First-principles data

1. Cd3SeTe2 (Imm2): PBE0 theoretical bandgap energy 2.12 eV
2. BiO6Sr2Ti (P4/mmm): optB88-vdW mean density of states in a window of roughly ±0.2 eV centred on EF 0.108 states/eV per atom
3. ordered FeSe0.75Te0.25 (Pmm2), (001) in-plane biaxial strain of +1%: DFT (PBEsol) (remark: doubtful) near-EF spin polarization -39.40 %, strain-induced change in total energy 1.620 meV atom⁻¹
4. MgVHg6 (P-6m2): BLYP mean density of states in a window of roughly ±0.2 eV centred on EF 0.677 states/eV per atom, near-EF spin polarization 38.70 %, largest on-site spin moment 2.703 μB